{"formula": "bare amorphous InGaZnO4", "case": "O atom (in C2H3O2; bonded to C, and to Zn of the surface) of reacted acetic acid (split into C2H3O2 (on In and Zn) and H (on O)), coverage 0.86 per nm²", "xc": "PBEsol ΔSCF on r²SCAN+rVV10 geometries", "remark": "not checked against measurements; one small patch, and a learned potential made the glass; other products may be lower", "ΔBE(O 1s) vs. O bonded to C in AcOH(g) [eV]": -0.27}
{"formula": "amorphous SiO2 with 4.1 Si-CH3 per nm²", "case": "O atom (in OH; bonded to H, and to C of the surface; accepting an H bond from O, donating an H bond to O) of reacted H2O2 (split into OH (on Si) and CH4O (with CH3 from the slab, with no bond to the surface)), coverage 0.69 per nm²", "xc": "r²SCAN ΔSCF on r²SCAN+rVV10 geometries", "remark": "not checked against measurements; one small patch, and a learned potential made the glass; other products may be lower", "O 1s core-electron binding energy shift (ΔCEBE) from the O with bonded neighbours H and O in H2O2 vapour [eV]": -2.71, "initial-state part of the O 1s shift (relative to O bonded to H and O in gaseous H2O2) [eV]": -1.44, "final-state (screening) part of the O 1s shift (relative to O bonded to H and O in gaseous H2O2) [eV]": -1.27}
{"formula": "α-Al2O3", "sg": "R-3c", "case": "Ni on Al's site, charge +1, atom: O with 1 Ni at 1.88 Å and 3 Al at 1.88 to 2.03 Å, 1.9 Å from the defect", "xc": "HSE06 ΔSCF on r²SCAN geometries", "remark": "such values missed their lab check", "O 1s core-level shift (CLS) referenced to the ideal bulk crystal [eV]": 0.38}